According to r²SCAN+rVV10, the reaction Mo(MeCp)(CO)2(NO) → Mo(MeCp)(CO)(NO)* + CO (Mo(MeCp)(CO)2(NO) = dicarbonyl(methylcyclopentadienyl)(nitrosyl)molybdenum) on a-SiO2 slab with 4.1 surface OH per nm² (in-plane cell area 1.45 nm²) (remark: one patch of a glass that a learned potential made; the slab has a lower form) has a Mo–O separation at the saddle point for the bond that forms of 2.40 Å, a dTS(Mo–C) of the bond cleaved in the reaction of 2.64 Å and a lower bound on the magnitude of the imaginary vibrational frequency at the transition state of 60 cm-1.
At the optB88-vdW//rev-vdW-DF2 level, Ti(CH3CH(CH2)CH3)I3* dissociation to TiI3* and CH3CH(CH2)CH3* on Al-terminated Al3Ti(110) (remark: the same calculation in rev-vdW-DF2 missed its lab check; the program warned about an electronic state) shows an activation energy from the adsorbed reactant of 0.38 eV.
According to HSE06 (partly with r²SCAN force constants) + T-matrix and Boltzmann transport, the point defect Sc(Al) in alpha-alumina (neutral defects, 1 × 10²⁰ cm⁻³, directionally averaged) (remark: the same calculation in r2SCAN missed its lab check) has a relative lowering of the 300 K lattice thermal conductivity of 11 % and a thermal resistivity increment ΔW (300 K) of 3.4 m K/kW.
At the LAK on r²SCAN geometries level, an In atom (neighbours O at 2.09, 2.11, 2.12, 2.13 and 2.15 Å; nearest metal Ga at 2.93 Å; 2.5 Å from the defect) at an O vacancy (charge +1; the missing O was bonded to 1 In, 1 Ga and 2 Zn; nearest metals Ga at 1.9 Å, Zn at 2.0 Å, In at 2.5 Å, Zn at 2.6 Å and Zn at 3.3 Å) in amorphous InGaZnO4 (remark: not checked against measurements; a learned potential made the glass; it may ionize in a larger cell; the isotropic part lacks core polarization; this form is never the stable one in HSE06) shows an a_iso(¹¹⁵In) of 163 MHz, an A_min(¹¹⁵In) (hyperfine principal value of smallest magnitude) of 156 MHz, a ¹¹⁵In HFCC (intermediate-magnitude principal component) of 157 MHz and a ¹¹⁵In hyperfine coupling tensor principal component (largest in magnitude) of 175 MHz.
According to r²SCAN + Landauer transport, the hcp-Ru asymmetric 70° (10 -6 -4 1)/(8 -6 -2 -9) grain boundary with Cl impurities (minimum-energy arrangement found, solute density 3.97 atoms nm⁻²) (remark: this method missed its lab check on pure metals' clean boundaries; the solute changed the boundary's structure) has a segregation-induced change in GB specific resistance of 0.244 fΩ m², an areal resistance of 1.00 fΩ m², a mean electron reflectance with the (10 -6 -4 1) grain as the incident side of 58.8 %, a mean electron reflectance with the (8 -6 -2 -9) grain as the incident side of 63.8 % and a Landauer conductance per unit area of 0.6108 ×10¹⁵ S/m².
According to r²SCAN+rVV10, RuO4 adsorbed on a full inhibitor layer of acetylacetone (enol) (bound by Hacac → C5H7O2* + ½ H2; 3.4 per nm²) on bare (100) face of TiN (in-plane cell area 1.78 nm²) (remark: it binds more strongly between the inhibitors; its electronic state is in doubt; the adsorbed precursor is ionized, so this holds only at about one per cell) has a closest O···H contact, O of the molecule to H of an inhibitor of 2.19 Å, a precursor Ru height relative to the top of the undisturbed layer (highest heavy atom) of 2.6 Å and a net Bader charge of the adsorbed molecule of -0.79 e.
According to ωB97X-D3(BJ), gaseous MgCl(OSiMe3)⁻ (doublet, anion of: chloro(trimethylsiloxo)magnesium) has a d(Mg–Cl) of 2.315 Å, a d(Mg–O) of 1.873 Å and an angle Cl-Mg-O of 113 deg.
According to r²SCAN with semicore states, a Zn atom (bonded to 4 O at 1.91 to 2.03 Å) in non-crystalline In–Ga–Zn oxide with [In]:[Ga]:[Zn] = 1:1:2 (defect-free, melt-quenched sample 3) (remark: such values missed their lab check; a learned potential made the glass) has a QCC C_Q for Zn-67 of 15.1 MHz.
At the harmonic transition-state theory on optB88-vdW//rev-vdW-DF2 level, loss of one O atom from adsorbed CO2 to the surface, forming CO* and O*, on Si-terminated WSi2(112) in the tetragonal phase (remark: the same calculation in rev-vdW-DF2 missed its lab check on barriers) shows a lg(k_fwd/s⁻¹) at 200 °C of 7.8, a lg(k_fwd/s⁻¹) at 300 °C of 8.9, a lg(k_fwd/s⁻¹) at 400 °C of 9.7 and a log₁₀ of the surface reaction probability per collision from the gas phase at 300 °C of -0.1.
At the transition-state theory on optB88-vdW//r²SCAN+rVV10 level, tricarbonyl(trimethylenemethane)ruthenium adsorbed on a full inhibitor layer of 3-hexyne (bound by hexyne + H* → C6H11*; 3.0 per nm²), less one molecule per cell, on hydroxylated monoclinic ZrO2(-111) with 4.5 bridging OH nm⁻² (in-plane cell area 1.33 nm²) (remark: not checked against measurements; the reference layer relaxed to a lower form; with estimated vibrations) shows an Arrhenius parameter Ea of molecular desorption at 250 °C of 0.73 eV, a log10 k_des (k_des in s⁻¹) for desorption of the intact molecule at 150 °C of 9.8, a log10 k_des (k_des in s⁻¹) for desorption of the intact molecule at 250 °C of 11.4 and a log10 k_des (k_des in s⁻¹) for desorption of the intact molecule at 350 °C of 12.6.
According to DFT (r2SCAN), an O atom (bonded to 3 In and 1 Zn; 3.40 Å from the defect) at an O vacancy (charge +2; the missing O was bonded to 4 In; nearest metals In at 2.0 Å, In at 2.1 Å, In at 2.3 Å, In at 2.6 Å and In at 3.4 Å) in non-crystalline In-Zn oxide of metal composition In:Zn = 2:1 (remark: such values missed their lab check; a learned potential made the glass) has a ¹⁷O QCC (C_Q) of 3.28 MHz and an electric field gradient asymmetry parameter of 0.27.
At the PBE0-D3(BJ) level, the gas-phase reaction IrCp(CO)(OH2) → IrCp(CO) + H2O shows an initial-state Ir-O bond length for the ligand that is lost of 2.183 Å, a Σ(Wiberg-Mayer bond orders) to the leaving ligand of 0.29, a compliance-based force constant of the bond that breaks of 115 N/m, a sum of Bader atomic charges over the leaving ligand in the reactant of 0.11 e and a bond snapping energy (electronic, unrelaxed fragments) of 109 kJ/mol.
At the r²SCAN with spin–orbit coupling + Boltzmann transport with a constant mean free path level, Sc2Pt3Si2 (Pbam) (r2SCAN-relaxed structure, c < a < b) (remark: the same calculation in r2SCAN missed its lab check; the mean Hall coefficient's sign depends on the scattering that is assumed; so anisotropic that a polycrystal's value can lie far from the mean) shows an ordinary RH at 295 K (H ∥ a, low-field limit, negative if electron-like) of 21.4 ×10⁻¹⁰ m³/C, a weak-field ordinary Hall coefficient at 295 K with the magnetic field along the b axis of -16.6 ×10⁻¹⁰ m³/C, a low-field ordinary RH (295 K, H ∥ c) of -13.2 ×10⁻¹⁰ m³/C and an ordinary Hall coefficient R0 in the weak-field limit at 295 K, averaged over directions (negative for electron-like carriers) of -2.82 ×10⁻¹⁰ m³/C.
At the a collision-limit estimate on PBE0-D3(BJ) level, the gas-phase reaction ZnCl(NEt2) → ZnCl + NEt2 (remark: not checked against measurements) shows an upper-bound log10 k(p→∞) at 200 °C, with k in s⁻¹ of -11.4, an upper-bound log10 k(p→∞) at 300 °C, with k in s⁻¹ of -6.2 and an upper-bound log10 k(p→∞) at 400 °C, with k in s⁻¹ of -2.5.
According to ωB97M-V//ωB97X-D3(BJ), the gas-phase dissociative ionization e⁻ + SiMe2(NH2) → SiMe(NH2) + CH3⁺ + 2 e⁻ (remark: not checked against measurements) has a minimum energy thermochemically required for the reaction at 0 K of 11.70 eV.
At the DFT (r2SCAN) level, F at the coincidence interface of Rh(111) with TiN(001) (one solute atom per 1.00 nm², matched at 16:11 surface cells, rotated by 4.3°, TiN strained by 2.4% and -0.8%) (remark: not checked against measurements; an idealized interface, with no sites tried inside the TiN; the host has moments that may be an artifact) shows a solute segregation energy to the free Rh fracture surface relative to a substitutional site in bulk Rh (negative if bound) of -3.71 eV.